Calculated properties

PET-OMAD-S (machine-learned potential) run on ScHfSi in #194, neutral vacant Sc site (Va_Sc), relative to the pure elements, supercell of 36 atoms finished: formation energy = 2.16 eV
rSCAN run on BaCdAsF in #129, (100)-oriented surface, 8.8 Å thick film finished: ionization potential = 3.66 eV
HSE06@PBE run on GeSi2N4 in P21/m, (010) surface, 6.0 Å film finished: ionization potential = 7.05 eV
GGA-PBE run on TaNb3Sb4 in #8, Ti substitutional on Nb (Ti_Nb) (site 2 of 4), on 1 of 12 sublattice sites finished: substitutional energy = -0.49 eV